First-principles data

When Sr3Zn2 (Cmmm) is calculated with r²SCAN, the formation energy per atom is -0.15 eV/atom.
We ran Boltzmann equation in r2SCAN+rVV10 on BiScTe3 (P2/m) (temperature: 300) and found that its average lattice thermal conductivity at 300 K from the Boltzmann transport equation with r2SCAN is 2.28 W m-1 K-1, its lattice thermal conductivity along the least conductive direction at 300 K (BTE, r2SCAN) is 0.81 W m-1 K-1, its ratio of maximum to minimum directional lattice thermal conductivity at 300 K from the Boltzmann transport equation with the r2SCAN functional is 3.81, its ⟨Γ/ω⟩ (phonon BTE, r2SCAN, 300 K) is 2.03 % and its relative coherence contribution to the lattice thermal conductivity at 300 K (BTE, r2SCAN) is 3.78 %.
We ran Boltzmann equation in r2SCAN on La2Si3O9 (P63/m) and found that its relative coherence contribution to the lattice thermal conductivity at 300 K (BTE, r2SCAN) is 11.10 %, its ratio of maximum to minimum directional lattice thermal conductivity at 300 K from the Boltzmann transport equation with the r2SCAN functional is 1.11, its lattice thermal conductivity along the least conductive direction at 300 K (BTE, r2SCAN) is 2.80 W m-1 K-1, its ⟨Γ/ω⟩ (phonon BTE, r2SCAN, 300 K) is 1.96 % and its lattice thermal conductivity (κxx + κyy + κzz)/3 at 300 K in r2SCAN is 3.02 W m-1 K-1.
We ran r2SCAN, without spin-orbit coupling, averaged at 300 K, over all directions on BeAs2 (I4122) and found that its average effective mass of holes is 0.24 mₑ.
When Hf2N2S (Immm) is calculated with r2SCAN+rVV10, the magnetic moment is 0.00 μB per atom.
When AgHg2AlSe4 (I-42m) is calculated with AMSET without the carriers' screening of phonons (r2SCAN's bands fitted to HSE06's, with spin-orbit coupling), the electron mobility at 600 K (AMSET) is 145 cm²/Vs, the (S²σ)_max (n-type, T = 600 K, AMSET) is 3.0 μW/(cm K²), the AMSET-predicted Seebeck coefficient α at 600 K for 10¹⁹ cm⁻³ electron doping is -126 μV K⁻¹, the peak n-type ZT at 600 K with an assumed lattice thermal conductivity is 0.15, the AMSET electron mobility along the second-best axis at 600 K is 147 cm²/Vs and the inverse electron lifetime due to polar phonons in the impurity-free crystal at 600 K is 102.7 per ps.
We ran r2SCAN, quasi-harmonic to first order on Mn2VO5 (Pnma) and found that its average linear CTE at 300 K (r2SCAN) is 5.1 ppm/°C, its r²SCAN mean coefficient of linear thermal expansion (CLTE) between 300 and 1000 K is 6.3 ppm/°C, its Grüneisen γ (300 K, r²SCAN) is 0.69 and its (∂P/∂T)_V at 300 K (r2SCAN) is 1.80 MPa/K.
When LiPdAl2 (Fm-3m) is calculated with r²SCAN, the lowest principal value of ρe-ph at 300 K from r2SCAN with any correction for spin-orbit interaction is 5.80 μΩ cm.
When GdGaO3 (Pnma) is calculated with r²SCAN, the ρ_calc is 8.14 g/cm3, the energy relative to the most stable decomposition products is 24 meV atom⁻¹ and the E_coh is 6.02 eV/atom.
When Bi2Sb2S3 (R-3m) is calculated with vdW-DF-cx, the volume is 26.7 A^3/atom.
When Ag4HfTe4 (I-42m) is calculated with r²SCAN, the volume is 30.4 A^3/atom.
When LaCrPO6 (Cc) is calculated with r2SCAN+U, the ρ_calc is 5.05 g/cm3 and the energy relative to the most stable decomposition products is 255 meV atom⁻¹.
When VP6O12 (R-3) is calculated with Meep, on r2SCAN, the 365 nm extinction ratio as a wire-grid polarizer is 8.6 dB and the transmission of the wire grid at 365 nm is 77 %.
We ran phonons at Γ and the response to a field (r2SCAN) on GaAlSb2 (I-42d) (temperature: 900, bands: hse06, carriers: electrons, doping: 19) and found that its low-frequency dielectric constant used as input to AMSET is 13.6 and its effective POP energy is 31 meV.
We ran r2SCAN+rVV10 on Mg3MoN4 (Pmn21) and found that its ρ_calc is 3.68 g/cm3, its energy relative to the most stable decomposition products is -62 meV atom⁻¹ and its E_coh is 4.86 eV/atom.
We ran r2SCAN+rVV10 on Hf2SeS5 (Pm) and found that its magnetic moment is 0.00 μB per atom.
We ran HSE06 on Pb3Tb14Se24 (C2) (remark: 4f levels left out) and found that its calculated smallest valence-to-conduction band separation at the same k-point is 2.55 eV and its calculated band-gap energy (incl. SOC) is 2.23 eV.
We ran r²SCAN on Ba5Bi3O11 (Amm2) and found that its max. atomic moment is 0.16 Bohr magnetons, its magnetization is 0.00 T, its absolute DOS spin polarization at EF is 0.00 % and its energy of the lowest non-ferromagnetic order relative to the ferromagnetic state is -7 meV per magnetic atom.
We ran r2SCAN+rVV10 on Y2Te (I4/mmm) and found that its ρ_calc is 6.19 g/cm3, its energy relative to the most stable decomposition products is 76 meV atom⁻¹, its E_coh is 4.73 eV/atom and its DOS(EF) is 0.55 per eV per atom.
We ran r²SCAN on the (131) surface of SrNiGe2 (Cmcm) (no spin) and found that its E_surf is 0.86 J/m².
We ran r²SCAN on delafossite YCuO2 (R-3m) and found that its electronic contribution to the dielectric constant from r2SCAN is 4.63.
We ran r2SCAN+rVV10 on CsNdHgTe3 (Cmcm) and found that its ρ_calc is 6.28 g/cm3 and its energy relative to the most stable decomposition products is -32 meV atom⁻¹.
We ran HSE06 on KAs (P212121) and found that its calculated smallest valence-to-conduction band separation at the same k-point is 1.33 eV.
We ran HSE06 on Au2SnF8 (P-1) and found that its calculated energy band gap is 3.11 eV.
When Zr3SiO8 (I-42m) is calculated with harmonic phonons in HSE06 (as a correction to r2SCAN's), the mean phonon wavenumber at the HSE06 level is 426.1 cm-1, the ZPE (HSE06) is 79.2 meV atom⁻¹, the minimum phonon frequency over cell-doubling q-points from HSE06 (negative values denote imaginary frequencies) is 18 cm-1 and the phonon ω_max (HSE06) is 932 cm-1.
When a (100)-oriented surface of CsAuF4 (cesium tetrafluoroaurate(III)) (Immm) is calculated with r²SCAN, the E_surf is 0.12 J/m².
When NaCa3MgFeSi4O14 (P1) is calculated with r²SCAN, the formation energy per atom is -2.97 eV/atom.
We ran rev-vdW-DF2 on PbBi2Se4 (R-3m) and found that its magnetic moment is 0.00 μB per atom.
We ran AMSET (r2SCAN's bands fitted to HSE06's, with spin-orbit coupling) on Zn4Se3S (I-42m) (temperature: 300, bands: hse06, carriers: electrons, doping: 19) and found that its AMSET-predicted Seebeck coefficient α at 300 K for 10¹⁹ cm⁻³ electron doping is -104 μV K⁻¹, its (S²σ)_max (n-type, T = 300 K, AMSET) is 5.7 μW/(cm K²), its AMSET-calculated best-axis power factor (PF) at 300 K, maximized over electron concentration is 5.7 μW/(cm K²), its n-type power factor anisotropy at 300 K (AMSET, best-axis peak over worst-axis value at the same doping) is 1.0 and its peak n-type ZT at 300 K with an assumed lattice thermal conductivity is 0.15.
We ran a thermal average over PBEsol's bands (fitted to HSE06's, with spin-orbit coupling) on Zn2SnS4 (I-4) (carriers: holes) and found that its conductivity effective mass of holes from the HSE06 band structure is 1.028 mₑ.
We ran HSE06 on Hg3F2 (Fdd2) (remark: relaxed again to a b axis 12% longer than its try's) and found that its highest zone-centre vibrational wavenumber from HSE06, excluding the LO shift is 320 cm-1, its HSE06 Raman efficiency of the most intense line above 50 cm⁻¹ is 3288.5 10⁻⁹ per cm and steradian, its total Raman scattering efficiency above 50 cm⁻¹ (HSE06, LO modes excluded) is 4354.4 10⁻⁹ per cm and steradian, its strongest-peak-to-total Raman area ratio A_peak/A_total (HSE06) is 76 % and its position of the strongest Raman peak (HSE06) is 134 cm-1.
We ran r²SCAN on Cu2CdSnSe3S (Cm) and found that its formation energy per atom is -0.47 eV/atom.